Simulation summary

crystal  case  functional  remark  energy change from the stoichiometric interface (relative to N2 at 0 K, uncorrected) [eV per N removed]
a shorted capacitor of wurtzite Al0.67Sc0.33N (0001) between Al(111) electrodes  8 cation planes thick, ordered alloy with zigzag chains of the rarer cation, fcc Al strained to fit the film, abrupt single-domain model, with 1/3 N removed for each outermost cation at its top interface, polarized toward the top interface  r2SCAN+rVV10  not checked against measurements; an electrode reconstructed; an electrode reconstructed in the reference capacitor; includes any change in the interface's reconstruction  4.08
a shorted capacitor of wurtzite Al0.67Sc0.33N (0001) between Ti-ended TiN(111) electrodes  8 cation planes thick, ordered alloy with zigzag chains of the rarer cation, rock-salt TiN strained to fit the film, abrupt single-domain model, with 1/3 N removed for each outermost cation at its top interface, polarized away from the top interface  r2SCAN+rVV10  not checked against measurements; the electrode is strained by up to 5.6%; includes any change in the interface's reconstruction  3.45
a shorted capacitor of wurtzite Al0.67Sc0.33N (0001) between Pt(111) electrodes  8 cation planes thick, ordered alloy with zigzag chains of the rarer cation, fcc Pt strained to fit the film, abrupt single-domain model, with 1/3 N removed for each outermost cation at its top interface, polarized toward the top interface  PBEsol with a finer k-mesh on r2SCAN+rVV10 geometries  not checked against measurements; includes any change in the interface's reconstruction  1.95